Simulation summary

Ir [Fm-3m], (110) equi-biaxial tensile straining with free Poisson relaxation perpendicular to the plane by DFT (r2SCAN) (remark: past the first instability in r2SCAN) -> Ir–Ir bond length (most elongated bond, biaxial strain ε = 8%) 2.935 angstrom, Ir–Ir bond length (most elongated bond, biaxial strain ε = 10%) 2.990 angstrom, Ir–Ir bond length (most elongated bond, biaxial strain ε = 12%) 3.044 angstrom, Ir–Ir bond length (most elongated bond, biaxial strain ε = 14%) 3.098 angstrom, Ir–Ir bond length (most elongated bond, biaxial strain ε = 16%) 3.153 angstrom, Ir–Ir bond length (most elongated bond, biaxial strain ε = 18%) 3.207 angstrom
free-standing (110) slab of tetragonal (P42/nmc) ZrO<sub>2</sub> with 6 cation layers, indexing cell 3.6 Å × 3.6 Å × 5.2 Å, O-to-NH substitution density of 2 per 26 Å² per side by LDA on r2SCAN+rVV10 geometries (remark: not checked against measurements; it may have no barrier to the lower form; sensitive to the arrangement of H; only metastable) -> absolute electrostatic potential energy difference between the vacuum regions on either side of the slab 0.01 eV
otherwise clean Si(001)-2×1, with its top three layers of Ge, reaction H* + H* → H2(g) (recombinative desorption) at neighbouring atoms of two dimers in one row (Ge-H and Ge-H), 2.36 nm² slab cell by r2SCAN+rVV10 -> R(H-H) in the transition-state geometry, new bond 0.84 angstrom, TS bond length of the shorter of the two Ge–H bonds that are cleaved 2.08 angstrom, TS bond length of the longer of the two Ge–H bonds that are cleaved 2.10 angstrom, lower bound on the imaginary vibrational wavenumber of the transition state 85 cm^-1
quartz (SiO<sub>2</sub>) [P3<sub>2</sub>21], oxygen interstitial paired with arsenic on the silicon site, charge +1, C1 symmetry, atom: the defect's O, with 1 O and 1 As as neighbours by DFT (r2SCAN) -> bond angle θ(O-O-As) 97 °
H at an interstitial site in amorphous In-Ga oxide (In:Ga = 1:2 at. ratio), electron chemical potential at the CBM, 32 sampled sites that can bind excess electrons by hybrid DFT (HSE06) (remark: a learned potential made the glass) -> proportion of sites with a stable charge of +1 100 %
perovskite SrTiO3 with 4 Ba for Sr in 8 formula units, one quasi-random cell, (001) film clamped to the lattice of SrMoO3, space group Cc, pseudocubic axes a ≤ b by DFT (LDA) (remark: not checked against measurements; for one orientation of the dopants) -> lattice parameter a 3.919 angstrom, lattice parameter b 3.919 angstrom, lattice parameter c 3.885 angstrom, V<sub>cell</sub>/Z 59.67 Å³, mean interoctahedral B–X–B bond angle 175.1 °
hafnium zirconium oxide (HfZrO<sub>4</sub>) [Pc], nitrogen on the oxygen site, polar orthorhombic phase, Hf and Zr in alternate (001) planes, charge +2, spin 1/2, on the O site with 2 Hf and 1 Zr at a mean 2.11 Å, about C1 symmetry, nucleus: Zr with 7 O at 2.02 to 2.45 Å, 3.25 Å from the atom with the most spin by r2SCAN on HSE06 geometries (remark: the isotropic part lacks core polarization; in a test radical the isotropic part was over 25% off the all-electron value) -> Zr-91 spin-dipolar hyperfine constant A<sub>dip</sub> (A∥ = A<sub>iso</sub> + 2A_dip) -2.29 MHz
HfCp(NMe2)3 adsorbed on amorphous InGaZnO4 with 6.9 OH per nm², molecularly adsorbed at 0.86 per nm² by rev-vdW-DF2//r2SCAN+rVV10 (remark: not checked against measurements; one small patch, and a learned potential made the glass; the surface is metastable, as it has a lower form) -> E<sub>ads</sub> (negative for stable adsorption) -2.13 eV
uncovered (110) face of tungsten, C atom (in CH3; bonded to 3 H, and to 3 W of the surface; one of 2 alike) of reacted GaMe3 (split into CH3Ga (on W) and 2 × CH3 (on W)), surface coverage 0.88 nm⁻² by RPBE ΔSCF on r2SCAN+rVV10 geometries (remark: not checked against measurements; other products may be lower) -> shift in carbon 1s binding energy from that of carbon bonded to 3 H and Ga in trimethylgallium vapour, on adding the work function of the surface without the adsorbate -0.44 eV
aqueous Si–N bond cleavage in Si(NH<sub>2</sub>)<sub>3</sub>-NHSiF<sub>3</sub> (Si3N4 cluster model) by H2O with the assistance of H<sub>3</sub>PO<sub>4</sub>, extra explicit waters: 3, etchant: 1 M, mechanism: associative by ωB97M-V/SMD//B3LYP-D4 (remark: this method missed its lab check; in ωB97M-V/SMD it lies below a neighboring minimum, so is no barrier from that side) -> free energy of the hydrogen-transfer transition state TS2 with respect to the isolated reactants at 25 °C -6.5 kJ/mol, relative free energy of TS3 (2 H transfers, 25 °C, isolated reactants = 0) -6.6 kJ/mol, G<sub>rel</sub> of the 4th TS (H transfer, 25 °C, zero at separated reactants) 0.0 kJ/mol, free energy of the fifth transition state (hydrogen transfer) with respect to the isolated reactants at 25 °C -2.2 kJ/mol
gas-phase reaction Sn(allyl)2 → Sn(allyl) + allyl by a collision-limit estimate on ωB97M(2)//PBE0-D3(BJ) (remark: not checked against measurements) -> log₁₀ of the upper-bound high-pressure-limit rate coefficient in s⁻¹ at 200 °C -1.7, log₁₀ of the upper-bound high-pressure-limit rate coefficient in s⁻¹ at 300 °C 1.9, log₁₀ of the upper-bound high-pressure-limit rate coefficient in s⁻¹ at 400 °C 4.4
the reaction Ti(CH3)Cl3* + Si* → Ti(CH3)Cl2* + SiCl* on Si-terminated C49-TiSi2(021) (axes a < c < b) by optB88-vdW//rev-vdW-DF2 (remark: the same calculation in rev-vdW-DF2 missed its lab check) -> E<sub>act</sub> vs. separately adsorbed reactants 0.57 eV
fully passivated Ge(100)-2×1 with one SH on each dimer atom along one side of the row and one H on each along the other, band of the Ge-S stretch of SH bonded to Ge (mixed with the motion of the slab's own bonds; 4 modes per cell), lateral cell size 1.3 nm² by r2SCAN+rVV10 -> lower end of the band's harmonic frequency range 359 cm^-1, harmonic vibrational frequency of the band's highest mode 383 cm^-1
one N atom replacing one O atom in amorphous In-Ga-Zn oxide (In:Ga:Zn atomic ratio 5:1:6), oxygen position formerly bound to one gallium (1.84 Å) and two indium atoms (2.06, 2.16 Å) by hybrid DFT (HSE06) (remark: a learned potential made the glass; not checked against measurements, and a related check on crystals missed; a single hole may be bound too weakly; one site in one model) -> (+/0) thermodynamic transition level below the conduction band edge 1.11 eV, (0/-) thermodynamic transition level below the conduction band edge 0.69 eV, (+/0) thermodynamic transition level above the valence band edge 1.11 eV, (0/-) thermodynamic transition level above the valence band edge 1.53 eV
PtAl<sub>2</sub> intermetallic [Fm-3m], [100](001) slip, slip between atomic layers separated by 1.48 Å by RPBE on r2SCAN geometries (remark: not checked against measurements) -> unstable stacking fault energy γ<sub>usf</sub> with relaxation only normal to the slip plane 1128 mJ/m²
gas-phase ion-pair formation e⁻ + Ru(allyl)(cod) → Ru(cod)⁺ + allyl⁻ + e⁻, cod: 1,5-cyclooctadiene by B2GP-PLYP-D3(BJ)//ωB97X-D3(BJ) (remark: not checked against measurements) -> thermodynamic threshold (T = 0 K) 8.64 eV